Relaxed structures from a DFT study of Sb on Mg's site in MgZn7Se8 (F-43m)

They can include metastable forms and reference structures, such as a clean host or a free molecule. Learned potentials proposed many of the starting structures, and made any amorphous part.

A periodic cell (Mg3SbSe32Zn28, charge +3), relaxed in r2SCAN:
64
Lattice="0 11.4043 0 -11.4043 0 0 0 0 11.4043" pbc="T T T"
Sb -0.003 11.39 0.012
Zn -2.928 2.929 0.114
Zn -8.476 8.478 0.114
Se -4.3 1.428 1.428
Se -9.932 1.471 1.449
Se -1.424 4.306 1.426
Se -9.974 7.102 1.427
Se -7.095 9.978 1.424
Se -7.165 4.233 1.453
Se -4.235 7.168 1.464
Se -1.483 9.923 1.484
Zn -2.947 0.109 2.945
Zn -5.708 2.875 2.87
Zn -0.109 2.926 2.925
Zn -8.529 5.688 2.866
Zn -2.877 5.7 2.873
Zn -11.294 8.461 2.939
Zn -5.707 8.525 2.872
Zn -8.476 11.292 2.92
Se -7.173 1.462 4.217
Se -9.939 4.228 4.22
Se -1.467 7.165 4.236
Se -4.24 9.932 4.237
Se -1.428 1.43 4.298
Se -4.277 4.276 4.279
Se -7.126 7.118 4.276
Se -9.971 9.973 4.295
Zn -11.398 0 5.7
Mg -5.703 0.013 5.7
Zn -8.528 2.872 5.686
Zn -2.87 2.874 5.711
Mg -11.387 5.701 5.698
Zn -5.698 5.7 5.695
Zn -8.526 8.532 5.705
Zn -2.875 8.526 5.705
Se -9.967 1.436 7.094
Se -7.118 4.283 7.114
Se -4.278 7.118 7.124
Se -1.425 9.977 7.094
Se -4.222 1.462 7.171
Se -1.454 4.233 7.167
Se -9.937 7.18 7.17
Se -7.17 9.946 7.17
Zn -8.475 0.112 8.474
Zn -11.294 2.925 8.473
Zn -5.69 2.873 8.526
Zn -8.526 5.712 8.526
Zn -2.868 5.689 8.529
Zn -5.704 8.53 8.528
Zn -0.113 8.472 8.469
Zn -2.924 11.293 8.472
Se -1.452 1.47 9.933
Se -4.222 4.228 9.939
Se -7.174 7.183 9.938
Se -9.932 9.948 9.927
Se -7.096 1.437 9.966
Se -9.964 4.302 9.963
Se -1.427 7.103 9.972
Se -4.294 9.973 9.97
Zn -8.471 2.929 11.293
Zn -2.932 8.466 11.295
Zn -5.701 0 11.396
Zn -11.398 5.696 11.396
Mg -5.699 5.704 11.387

A periodic cell (Mg3SbSe32Zn28, charge -1), relaxed in r2SCAN with forces of up to 0.18 eV/Å left:
64
Lattice="0 11.4043 0 -11.4043 0 0 0 0 11.4043" pbc="T T T"
Zn -0.006 5.67 0.024
Zn -5.735 11.4 0.023
Zn -8.57 2.835 0.085
Zn -2.92 2.921 0.05
Mg -5.654 5.752 0.058
Zn -8.486 8.486 0.054
Se -4.129 7.276 1.315
Se -4.287 1.428 1.461
Se -9.948 1.457 1.455
Se -7.136 4.269 1.462
Se -1.433 4.277 1.454
Se -9.978 7.116 1.461
Se -7.127 9.973 1.455
Se -1.649 9.756 1.911
Zn -8.578 0.072 2.827
Zn -11.333 2.827 2.827
Zn -2.882 5.803 2.78
Zn -5.601 8.522 2.78
Zn -5.714 2.878 2.873
Zn -8.527 5.689 2.873
Zn -2.895 0.086 3.012
Zn -11.318 8.51 3.011
Se -7.173 1.487 4.249
Se -9.918 4.231 4.249
Se -4.26 4.325 4.234
Se -7.081 7.145 4.233
Se -1.397 1.483 4.325
Se -1.464 7.111 4.31
Se -4.294 9.941 4.311
Se -9.923 10.008 4.325
Mg -5.771 -0.001 5.695
Zn -8.567 2.838 5.734
Zn -2.864 2.898 5.676
Mg -0.001 5.636 5.694
Zn -5.704 5.702 5.674
Zn -8.508 8.541 5.676
Zn -2.857 8.548 5.719
Zn -0.018 11.388 5.727
Se -4.323 1.517 7.068
Se -7.125 4.28 7.117
Se -9.89 7.084 7.07
Se -4.292 7.112 7.13
Se -1.434 9.972 7.144
Se -9.991 1.417 7.17
Se -1.473 4.237 7.159
Se -7.171 9.931 7.16
Zn -2.979 0.028 8.456
Zn -2.887 5.659 8.547
Zn -11.378 8.429 8.457
Zn -5.746 8.517 8.547
Zn -8.531 0.005 8.575
Zn -5.736 2.844 8.562
Zn -11.401 2.878 8.576
Zn -8.563 5.669 8.562
Se -1.714 1.64 9.778
Se -9.767 9.694 9.781
Se -4.306 4.259 9.949
Se -1.377 7.021 9.898
Se -7.148 7.101 9.949
Se -4.385 10.028 9.898
Se -7.141 1.439 10.004
Se -9.966 4.264 10.005
Zn -2.457 8.948 10.993
Sb -0.549 10.858 11.059

A periodic cell (Mg3SbSe32Zn28, atomic moments summing to 0.5 μB), relaxed in r2SCAN with forces of up to 0.19 eV/Å left:
64
Lattice="0 11.4043 0 -11.4043 0 0 0 0 11.4043" pbc="T T T"
Zn -8.521 2.882 0.031
Mg -5.675 5.728 0.009
Zn -0.029 5.673 0.005
Zn -2.807 8.597 0.034
Zn -5.731 11.375 0.006
Zn -2.967 2.89 0.065
Zn -8.516 8.439 0.064
Se -4.323 1.4 1.443
Se -1.458 4.26 1.448
Se -10.003 7.081 1.442
Se -7.145 9.946 1.447
Se -1.382 10.024 1.372
Se -7.123 4.28 1.475
Se -4.222 7.183 1.457
Se -9.788 1.616 1.729
Zn -0.048 8.584 2.791
Zn -2.821 11.354 2.795
Zn -5.727 2.839 2.872
Zn -8.564 5.677 2.873
Zn -2.885 5.705 2.868
Zn -5.7 8.52 2.867
Zn -0.078 2.888 2.959
Zn -8.516 11.326 2.959
Se -1.475 7.181 4.209
Se -4.225 9.928 4.211
Se -1.467 1.396 4.3
Se -7.156 1.456 4.283
Se -9.948 4.248 4.283
Se -4.295 4.269 4.281
Se -7.136 7.11 4.281
Se -10.007 9.937 4.299
Zn -8.579 2.825 5.726
Zn -2.886 2.837 5.711
Zn -5.732 5.672 5.709
Mg -0.026 5.727 5.663
Zn -8.566 8.52 5.712
Zn -2.883 8.521 5.687
Mg -5.677 11.379 5.663
Zn -0.029 11.374 5.706
Se -10.008 1.395 7.129
Se -4.291 1.449 7.143
Se -7.152 4.252 7.138
Se -1.486 4.275 7.111
Se -9.954 7.112 7.142
Se -4.299 7.106 7.117
Se -7.128 9.92 7.111
Se -1.46 9.945 7.13
Zn -0.038 2.876 8.505
Zn -2.888 5.675 8.546
Zn -0.079 8.442 8.509
Zn -5.73 8.518 8.546
Zn -2.963 11.325 8.51
Zn -8.529 11.366 8.506
Zn -5.738 2.821 8.561
Zn -8.583 5.667 8.56
Se -1.737 1.618 9.777
Se -9.789 9.669 9.777
Se -4.297 4.245 9.933
Se -7.158 7.107 9.934
Se -7.154 1.4 9.989
Se -10.004 4.251 9.989
Se -1.466 7.086 9.987
Se -4.319 9.938 9.988
Sb -10.911 0.49 10.9

A periodic cell (Mg3SbSe32Zn28, charge +2, atomic moments summing to 0.7 μB), relaxed in r2SCAN:
64
Lattice="0 11.4043 0 -11.4043 0 0 0 0 11.4043" pbc="T T T"
Sb -0.003 11.398 0.002
Zn -2.909 2.909 0.063
Zn -8.492 8.492 0.063
Se -4.288 1.428 1.424
Se -1.425 4.291 1.424
Se -9.973 7.114 1.424
Se -7.11 9.976 1.424
Se -9.874 1.527 1.524
Se -7.156 4.244 1.455
Se -4.244 7.157 1.464
Se -1.528 9.874 1.528
Zn -2.915 0.066 2.914
Zn -5.704 2.861 2.858
Zn -0.066 2.908 2.908
Zn -8.541 5.696 2.858
Zn -2.862 5.698 2.861
Zn -11.334 8.488 2.913
Zn -5.704 8.538 2.861
Zn -8.493 11.336 2.908
Se -7.16 1.465 4.236
Se -9.936 4.241 4.236
Se -1.466 7.156 4.244
Se -4.245 9.934 4.244
Se -1.425 1.427 4.287
Se -4.275 4.276 4.274
Se -7.125 7.125 4.274
Se -9.973 9.976 4.288
Zn -11.403 -0.001 5.702
Mg -5.699 0.009 5.698
Zn -8.538 2.862 5.695
Zn -2.859 2.861 5.704
Mg -11.392 5.701 5.698
Zn -5.7 5.701 5.7
Zn -8.539 8.542 5.702
Zn -2.862 8.539 5.702
Se -9.969 1.431 7.107
Se -7.122 4.279 7.12
Se -4.274 7.126 7.125
Se -1.425 9.976 7.109
Se -4.238 1.466 7.159
Se -1.456 4.245 7.156
Se -9.935 7.162 7.158
Se -7.155 9.944 7.155
Zn -8.496 0.065 8.495
Zn -11.334 2.905 8.495
Zn -5.697 2.862 8.537
Zn -8.538 5.704 8.537
Zn -2.859 5.697 8.54
Zn -5.702 8.542 8.539
Zn -0.064 8.491 8.491
Zn -2.909 11.337 8.492
Se -1.526 1.528 9.872
Se -4.238 4.241 9.934
Se -7.159 7.163 9.934
Se -9.873 9.875 9.872
Se -7.108 1.43 9.969
Se -9.97 4.294 9.969
Se -1.425 7.114 9.973
Se -4.288 9.976 9.973
Zn -8.496 2.905 11.334
Zn -2.912 8.489 11.335
Zn -5.703 -0.001 11.402
Zn -11.403 5.699 11.402
Mg -5.699 5.702 11.392

A periodic cell (Mg3SbSe32Zn28, atomic moments summing to 0.5 μB), relaxed in r2SCAN with forces of up to 0.13 eV/Å left:
64
Lattice="0 11.4043 0 -11.4043 0 0 0 0 11.4043" pbc="T T T"
Zn -8.52 2.854 0.04
Mg -5.684 5.712 0.036
Zn -0.018 5.661 0.028
Zn -5.712 11.365 0.034
Zn -2.977 2.873 0.084
Zn -8.528 8.416 0.095
Zn -2.794 8.581 0.074
Se -1.365 10.014 1.383
Se -4.304 1.378 1.477
Se -1.453 4.234 1.458
Se -7.129 4.255 1.489
Se -10.012 7.072 1.48
Se -4.217 7.157 1.477
Se -7.137 9.922 1.461
Se -9.813 1.564 1.697
Zn -0.07 8.58 2.821
Zn -2.799 11.314 2.817
Zn -5.725 2.816 2.887
Zn -8.564 5.661 2.889
Zn -2.874 5.679 2.884
Zn -5.684 8.502 2.888
Zn -0.079 2.842 2.956
Zn -8.528 11.293 2.953
Se -1.478 7.163 4.237
Se -4.219 9.911 4.24
Se -7.17 1.428 4.284
Se -1.46 1.373 4.321
Se -9.955 4.216 4.287
Se -4.297 4.251 4.295
Se -7.132 7.093 4.301
Se -10.007 9.921 4.319
Zn -8.583 2.8 5.74
Zn -2.882 2.821 5.725
Zn -5.721 5.663 5.737
Mg -0.015 5.71 5.669
Zn -8.559 8.511 5.734
Zn -2.864 8.518 5.729
Mg -5.688 11.363 5.669
Zn -0.015 11.368 5.734
Se -4.302 1.435 7.148
Se -1.485 4.272 7.118
Se -4.292 7.102 7.147
Se -7.119 9.905 7.135
Se -10.001 1.383 7.163
Se -7.155 4.235 7.15
Se -9.948 7.092 7.157
Se -1.444 9.943 7.167
Zn -0.043 2.874 8.522
Zn -0.058 8.434 8.534
Zn -8.516 11.34 8.539
Zn -2.962 11.322 8.529
Zn -5.739 2.809 8.578
Zn -8.576 5.651 8.585
Zn -2.879 5.668 8.571
Zn -5.717 8.514 8.585
Se -1.74 1.615 9.796
Se -9.794 9.673 9.817
Se -7.142 1.378 10.012
Se -10.001 4.235 10.008
Se -4.306 4.243 9.953
Se -7.157 7.096 9.96
Se -1.454 7.079 10.013
Se -4.299 9.928 10.018
Sb -10.961 0.456 10.92

A periodic cell (Mg3SbSe32Zn28, charge -1), relaxed in r2SCAN with forces of up to 0.19 eV/Å left:
64
Lattice="0 11.4043 0 -11.4043 0 0 0 0 11.4043" pbc="T T T"
Zn -8.43 2.865 0.027
Zn 0 5.703 0.008
Mg -5.67 5.787 0.017
Zn -5.712 11.396 0.024
Sb -0.188 0.679 0.441
Se -4.292 1.431 1.436
Se -1.526 4.361 1.385
Se -9.949 7.088 1.431
Se -7.108 9.906 1.399
Se -7.07 4.327 1.481
Se -4.195 7.221 1.46
Se -1.485 9.918 1.531
Se -9.453 1.717 1.868
Zn -0.465 2.404 2.412
Zn -11.342 8.521 2.845
Zn -5.713 2.855 2.883
Zn -8.605 5.605 2.928
Zn -2.86 5.75 2.882
Zn -5.723 8.513 2.855
Zn -8.355 11.306 2.948
Zn -2.904 11.381 2.91
Se -10.061 4.179 4.197
Se -1.441 7.187 4.246
Se -4.267 4.303 4.289
Se -7.139 7.099 4.277
Se -4.288 9.899 4.275
Se -9.939 9.963 4.287
Se -1.496 1.375 4.365
Se -7.067 1.465 4.357
Zn -8.639 2.879 5.642
Zn -2.863 2.885 5.735
Mg -11.368 5.691 5.653
Zn -5.731 5.683 5.719
Zn -8.539 8.516 5.725
Zn -2.85 8.535 5.71
Zn -11.382 11.389 5.726
Mg -5.684 11.364 5.767
Se -9.976 1.412 7.149
Se -4.26 1.47 7.149
Se -7.169 4.251 7.108
Se -1.462 4.301 7.141
Se -9.923 7.102 7.143
Se -4.292 7.123 7.119
Se -1.415 9.945 7.116
Se -7.176 9.923 7.184
Zn -5.759 2.821 8.525
Zn -0.021 2.863 8.509
Zn -11.345 8.505 8.526
Zn -2.895 11.345 8.478
Zn -8.573 5.649 8.57
Zn -2.881 5.698 8.553
Zn -5.725 8.525 8.553
Zn -8.634 11.306 8.617
Se -1.727 1.636 9.744
Se -4.357 4.296 9.894
Se -7.165 7.125 9.923
Se -1.419 7.109 9.949
Se -9.992 9.846 9.941
Se -7.134 1.385 9.966
Se -9.983 4.22 10.017
Se -4.283 9.968 9.967
Zn -8.59 8.514 11.333
Zn -2.974 2.945 11.382
Zn -2.803 8.568 11.354

A periodic cell (Mg3SbSe32Zn28, charge -1), relaxed in r2SCAN with forces of up to 0.10 eV/Å left:
64
Lattice="0 11.4043 0 -11.4043 0 0 0 0 11.4043" pbc="T T T"
Zn -5.727 0.002 0.026
Zn -11.396 5.675 0.021
Zn -8.599 2.792 0.106
Zn -2.928 2.992 0.093
Mg -5.692 5.716 0.061
Zn -8.411 8.471 0.096
Se -4.283 1.457 1.45
Se -9.985 1.417 1.482
Se -7.159 4.245 1.479
Se -1.4 4.293 1.486
Se -9.945 7.114 1.451
Se -4.209 7.192 1.451
Se -7.108 9.998 1.492
Se -1.497 9.902 1.597
Zn -8.575 0.097 2.862
Zn -2.828 0.085 2.894
Zn -11.308 2.825 2.865
Zn -5.709 2.88 2.887
Zn -8.523 5.69 2.891
Zn -2.84 5.735 2.859
Zn -11.314 8.571 2.893
Zn -5.668 8.554 2.866
Se -1.433 7.186 4.228
Se -4.215 9.966 4.23
Se -7.144 1.488 4.276
Se -1.403 1.474 4.315
Se -9.912 4.251 4.28
Se -4.262 4.305 4.286
Se -7.096 7.133 4.293
Se -9.921 9.994 4.309
Zn -11.387 0.004 5.699
Mg -5.679 0.01 5.67
Zn -8.539 2.855 5.744
Zn -2.863 2.866 5.737
Mg -11.386 5.728 5.669
Zn -5.684 5.709 5.737
Zn -8.539 8.534 5.738
Zn -2.83 8.566 5.674
Se -4.259 1.446 7.144
Se -1.442 4.297 7.116
Se -4.246 7.152 7.129
Se -7.112 9.955 7.123
Se -1.417 9.979 7.084
Se -9.972 1.428 7.175
Se -7.116 4.288 7.157
Se -9.955 7.145 7.152
Zn -8.467 0.023 8.561
Zn -5.677 2.839 8.566
Zn -11.378 2.935 8.555
Zn -8.57 5.717 8.57
Zn -2.844 5.687 8.553
Zn -5.716 8.551 8.552
Zn -0.043 8.582 8.609
Zn -2.821 11.353 8.601
Se -1.762 1.822 9.749
Se -9.596 9.657 9.773
Se -7.099 7.107 9.948
Se -7.114 1.458 10.014
Se -9.942 4.277 10.018
Se -4.296 4.313 9.95
Se -1.415 7.079 9.989
Se -4.326 9.985 9.987
Sb -0.443 10.986 10.711
Zn -2.773 8.629 11.351

A periodic cell (Mg7SbSe64Zn56, charge +3), relaxed in r2SCAN with forces of up to 0.12 eV/Å left:
128
Lattice="-11.4043 0 11.4043 0 11.4043 11.4043 -11.4043 11.4043 0" pbc="T T T"
Zn -2.947 2.945 0.123
Zn -8.463 8.461 0.126
Zn -2.947 0.123 2.948
Zn -5.731 2.875 2.876
Zn -0.123 2.944 2.946
Zn -8.528 5.673 2.876
Zn -2.875 5.731 2.875
Zn -11.281 8.459 2.947
Zn -5.673 8.528 2.876
Zn -8.46 11.281 2.947
Se -4.277 4.275 4.277
Se -7.125 7.123 4.28
Se -9.976 9.975 4.317
Se -12.83 12.827 4.316
Zn -8.529 2.875 5.673
Zn -2.876 2.875 5.731
Zn -5.702 5.7 5.703
Zn -8.529 8.528 5.732
Zn -2.875 8.528 5.673
Zn -14.251 8.56 5.729
Mg -5.702 11.403 5.703
Zn -8.561 14.251 5.73
Mg -11.398 17.105 5.705
Zn -11.404 11.404 5.76
Se -7.128 4.275 7.128
Se -4.278 7.124 7.126
Se -12.833 9.974 7.142
Se -9.975 12.831 7.142
Se -9.955 7.157 7.16
Se -7.161 9.952 7.162
Se -15.65 12.851 7.159
Se -12.855 15.647 7.161
Zn -8.467 0.123 8.467
Zn -11.285 2.942 8.463
Zn -5.673 2.875 8.529
Zn -8.529 5.732 8.53
Zn -2.876 5.674 8.529
Zn -5.731 8.528 8.529
Zn -0.126 8.463 8.463
Zn -2.946 11.282 8.46
Zn -14.252 5.728 8.561
Zn -17.087 8.561 8.562
Zn -11.395 8.559 8.56
Zn -14.251 11.415 8.561
Zn -8.56 11.395 8.561
Zn -11.416 14.25 8.562
Zn -5.73 14.251 8.561
Zn -8.563 17.085 8.562
Se -9.946 9.944 9.947
Se -12.862 12.859 9.949
Se -9.98 4.31 9.979
Se -12.834 7.137 9.977
Se -7.158 7.157 9.957
Se -15.671 9.973 9.978
Se -4.314 9.976 9.977
Se -18.495 12.829 9.981
Se -7.141 12.832 9.976
Se -15.648 15.647 9.955
Se -9.976 15.667 9.978
Se -12.832 18.491 9.979
Zn -8.463 2.942 11.285
Zn -2.942 8.463 11.282
Sb -11.41 0.014 11.4
Zn -11.405 5.759 11.404
Zn -14.251 8.56 11.416
Zn -8.558 8.559 11.396
Zn -17.052 11.405 11.406
Mg -11.403 11.401 11.405
Zn -5.758 11.405 11.404
Zn -14.249 14.25 11.395
Zn -8.561 14.25 11.416
Mg -17.105 17.104 11.412
Zn -11.405 17.052 11.405
Mg -5.704 17.105 11.4
Se -12.83 4.31 12.83
Se -9.976 7.137 12.834
Se -18.495 9.975 12.835
Se -7.139 9.975 12.834
Se -15.67 12.832 12.835
Se -4.314 12.828 12.83
Se -12.833 15.668 12.835
Se -9.977 18.491 12.834
Se -15.65 7.156 12.855
Se -12.862 9.945 12.863
Se -21.333 12.868 12.885
Se -9.948 12.86 12.863
Se -18.578 15.635 12.881
Se -7.16 15.647 12.856
Se -15.634 18.578 12.878
Se -12.867 21.333 12.874
Zn -14.249 11.395 14.25
Zn -11.395 14.25 14.249
Zn -14.25 17.084 14.25
Zn -8.56 5.728 14.252
Zn -11.415 8.56 14.252
Zn -5.727 8.561 14.251
Zn -8.56 11.415 14.251
Zn -17.082 14.251 14.25
Se -15.648 9.952 15.649
Se -18.576 12.877 15.64
Se -21.334 15.634 15.639
Se -9.954 15.647 15.649
Se -12.878 18.576 15.638
Se -15.635 21.333 15.637
Se -12.853 7.156 15.651
Se -9.977 9.974 15.671
Se -12.835 12.832 15.67
Se -7.158 12.851 15.651
Se -15.683 15.683 15.684
Se -18.531 18.53 15.686
Zn -8.561 8.562 17.087
Zn -11.406 11.405 17.052
Zn -14.251 14.252 17.082
Zn -17.109 17.108 17.109
Mg -11.41 17.104 17.108
Mg -17.108 22.796 17.11
Se -12.834 9.976 18.495
Se -9.98 12.83 18.496
Se -18.533 15.683 18.534
Se -15.686 18.53 18.533
Se -15.639 12.878 18.577
Se -12.881 15.635 18.578
Se -21.338 18.578 18.581
Se -18.583 21.336 18.584
Se -12.885 12.873 21.332
Se -15.639 15.635 21.335
Se -18.58 18.577 21.339
Se -21.345 21.333 21.349

A periodic cell (Mg7SbSe64Zn56, charge +1), relaxed in r2SCAN:
128
Lattice="-11.4043 0 11.4043 0 11.4043 11.4043 -11.4043 11.4043 0" pbc="T T T"
Zn -2.914 2.913 0.044
Mg -5.7 5.694 0.012
Zn -8.489 8.489 0.027
Zn -2.909 0.053 2.909
Zn -5.722 2.866 2.868
Zn -0.04 2.919 2.919
Zn -8.546 5.69 2.864
Zn -2.87 5.719 2.87
Zn -11.364 8.507 2.9
Zn -5.696 8.541 2.867
Zn -8.497 11.373 2.911
Se -4.284 4.276 4.284
Se -7.132 7.121 4.283
Se -9.975 9.978 4.292
Se -12.834 12.838 4.295
Mg -5.696 0.006 5.697
Zn -8.55 2.857 5.695
Zn -2.868 2.866 5.721
Mg -11.398 5.703 5.7
Zn -5.712 5.697 5.708
Mg -0.01 5.695 5.703
Zn -8.544 8.542 5.718
Zn -2.869 8.538 5.69
Zn -14.25 8.559 5.709
Zn -11.406 11.408 5.723
Mg -5.701 11.394 5.707
Zn -8.552 14.257 5.715
Se -7.135 4.27 7.134
Se -4.284 7.12 7.129
Se -12.831 9.978 7.135
Se -9.977 12.832 7.134
Se -9.949 7.161 7.165
Se -7.165 9.946 7.164
Se -15.649 12.861 7.166
Se -12.863 15.644 7.166
Zn -8.486 0.032 8.485
Zn -11.365 2.91 8.499
Zn -5.696 2.858 8.549
Zn -8.549 5.714 8.548
Zn -2.867 5.688 8.542
Zn -5.721 8.539 8.541
Zn -0.03 8.487 8.486
Zn -2.908 11.366 8.499
Zn -14.253 5.722 8.552
Zn -17.09 8.554 8.552
Zn -11.402 8.557 8.557
Zn -14.255 11.41 8.56
Zn -8.558 11.404 8.558
Zn -11.408 14.254 8.56
Zn -5.714 14.257 8.553
Zn -8.551 17.096 8.552
Se -7.164 7.159 9.95
Se -9.946 9.945 9.947
Se -15.648 15.642 9.948
Se -9.982 4.29 9.984
Se -12.834 7.133 9.983
Se -15.679 9.975 9.982
Se -4.295 9.975 9.974
Se -18.525 12.827 9.981
Se -7.133 12.832 9.978
Se -12.862 12.86 9.95
Se -9.978 15.677 9.978
Se -12.833 18.519 9.972
Zn -8.492 2.917 11.368
Zn -11.415 5.723 11.415
Mg -5.697 5.704 11.398
Zn -2.904 8.505 11.359
Zn -14.259 8.556 11.413
Zn -8.557 8.556 11.402
Sb -22.786 11.394 11.397
Zn -17.093 11.4 11.412
Mg -11.407 11.398 11.408
Zn -5.724 11.407 11.405
Zn -14.254 14.253 11.403
Zn -8.56 14.254 11.408
Zn -11.406 17.093 11.403
Se -12.84 4.289 12.843
Se -9.981 7.132 12.835
Se -18.527 9.97 12.838
Se -7.135 9.978 12.832
Se -15.679 12.828 12.835
Se -4.297 12.836 12.835
Se -12.831 15.676 12.831
Se -9.975 18.521 12.83
Se -15.653 7.16 12.867
Se -12.867 9.943 12.868
Se -9.949 12.86 12.863
Se -7.167 15.645 12.864
Se -18.546 15.667 12.878
Se -15.657 18.555 12.871
Se -21.239 12.993 12.985
Se -12.985 21.248 12.979
Zn -8.551 5.722 14.255
Zn -11.412 8.555 14.259
Zn -5.709 8.559 14.25
Zn -14.258 11.401 14.257
Zn -8.559 11.41 14.256
Zn -17.092 14.259 14.257
Zn -11.404 14.253 14.253
Zn -14.251 17.103 14.252
Se -15.651 9.942 15.65
Se -9.949 15.642 15.648
Se -12.866 7.158 15.653
Se -9.981 9.975 15.68
Se -12.834 12.828 15.679
Se -18.546 12.875 15.667
Se -7.166 12.86 15.651
Se -21.332 15.667 15.666
Se -15.677 15.685 15.68
Se -18.525 18.534 15.678
Se -12.869 18.555 15.658
Se -15.656 21.339 15.658
Zn -8.55 8.555 17.091
Zn -11.414 11.398 17.092
Zn -14.254 14.26 17.094
Zn -17.104 17.111 17.103
Se -12.839 9.967 18.523
Se -9.981 12.824 18.523
Se -18.527 15.681 18.53
Se -21.333 18.54 18.539
Se -15.676 18.533 18.527
Se -18.539 21.333 18.541
Se -15.66 12.875 18.551
Se -12.873 15.663 18.552
Se -21.21 21.211 21.205
Se -12.974 12.975 21.251
Se -15.66 15.663 21.335
Se -18.538 18.539 21.335

A periodic cell (Mg7SbSe64Zn56, charge -1), relaxed in r2SCAN:
128
Lattice="-11.4043 0 11.4043 0 11.4043 11.4043 -11.4043 11.4043 0" pbc="T T T"
Zn -2.863 2.872 0.047
Mg -5.695 5.684 0.014
Zn -8.522 8.533 0.018
Zn -5.711 2.857 2.856
Zn -8.575 5.724 2.853
Zn -11.394 8.534 2.983
Zn -14.298 11.462 3.018
Se -4.284 4.281 4.279
Se -7.141 7.137 4.277
Se -9.948 10.016 4.283
Se -12.802 12.884 4.306
Mg -5.73 0.018 5.738
Zn -8.559 2.856 5.701
Zn -2.855 2.862 5.712
Mg -11.396 5.663 5.746
Zn -5.717 5.706 5.698
Mg -0.015 5.67 5.673
Zn -8.568 8.575 5.704
Zn -11.4 11.416 5.704
Mg -5.726 11.39 5.678
Se -7.139 4.28 7.13
Se -4.284 7.124 7.117
Se -12.828 9.983 7.129
Se -9.963 12.844 7.131
Se -9.945 7.165 7.164
Se -7.173 9.948 7.158
Se -15.654 12.878 7.171
Se -12.864 15.638 7.16
Zn -8.501 0.041 8.538
Zn -2.878 5.673 8.534
Zn -5.734 8.53 8.536
Zn -14.254 11.414 8.549
Zn -11.356 2.864 8.575
Zn -5.713 2.863 8.568
Zn -14.251 5.697 8.565
Zn -8.56 5.713 8.567
Zn -17.097 8.542 8.563
Zn -11.404 8.562 8.553
Zn -8.549 11.418 8.559
Zn -11.395 14.262 8.557
Se -9.937 9.946 9.949
Se -4.367 10.022 9.906
Se -12.859 12.868 9.948
Se -15.661 15.648 9.949
Se -12.781 18.44 9.889
Se -9.956 4.281 9.998
Se -12.824 7.129 9.985
Se -7.159 7.147 9.953
Se -15.677 9.983 9.982
Se -7.118 12.842 9.984
Se -18.531 12.853 9.995
Se -9.964 15.688 9.978
Zn -2.358 9.042 10.874
Sb -0.473 10.836 11.176
Zn -11.399 5.699 11.412
Zn -14.256 8.557 11.406
Zn -8.532 8.56 11.409
Zn -17.113 11.412 11.406
Mg -11.402 11.403 11.405
Zn -5.714 11.413 11.431
Zn -14.25 14.275 11.404
Zn -8.55 14.262 11.4
Mg -17.058 17.15 11.444
Zn -11.4 17.097 11.42
Zn -19.939 14.28 11.484
Se -12.82 4.278 12.849
Se -9.964 7.127 12.834
Se -18.547 9.995 12.835
Se -7.113 9.968 12.849
Se -15.679 12.839 12.83
Se -21.342 12.91 12.823
Se -12.838 15.694 12.841
Se -15.578 18.632 12.754
Se -10.003 18.561 12.845
Se -15.653 7.164 12.865
Se -12.86 9.944 12.869
Se -4.271 12.823 12.866
Se -9.941 12.864 12.861
Se -18.519 15.687 12.872
Se -7.174 15.655 12.877
Se -13.206 21.067 13.302
Zn -17.125 8.564 14.245
Zn -19.998 11.506 14.203
Zn -22.725 14.244 14.226
Zn -11.411 14.265 14.242
Zn -14.324 17.191 14.197
Zn -17.014 19.894 14.198
Zn -14.256 5.704 14.252
Zn -11.393 8.549 14.256
Zn -14.26 11.414 14.252
Zn -8.545 11.399 14.25
Zn -17.101 14.279 14.268
Zn -19.925 17.113 14.264
Se -12.866 7.162 15.644
Se -15.651 9.941 15.638
Se -18.555 12.872 15.643
Se -9.948 15.646 15.647
Se -21.327 15.663 15.649
Se -9.971 9.978 15.681
Se -12.823 12.83 15.676
Se -7.168 12.867 15.653
Se -15.66 15.7 15.669
Se -18.496 18.544 15.664
Se -12.871 18.486 15.723
Se -15.722 21.338 15.73
Zn -14.257 8.558 17.1
Zn -11.412 11.393 17.104
Zn -19.937 14.272 17.092
Zn -14.244 14.282 17.084
Zn -17.089 17.117 17.092
Zn -19.919 19.958 17.079
Zn -14.256 19.952 17.104
Se -12.837 9.971 18.525
Se -9.977 12.824 18.533
Se -15.687 12.894 18.489
Se -18.514 15.687 18.527
Se -21.307 18.506 18.471
Se -12.859 15.624 18.594
Se -15.671 18.521 18.55
Se -18.55 21.337 18.571
Zn -14.34 11.422 19.887
Zn -17.098 14.263 19.945
Zn -19.943 17.113 19.942
Zn -22.787 19.863 19.854
Se -21.186 21.176 21.147
Se -12.988 12.953 21.244
Se -15.649 15.642 21.36
Se -18.541 18.535 21.358
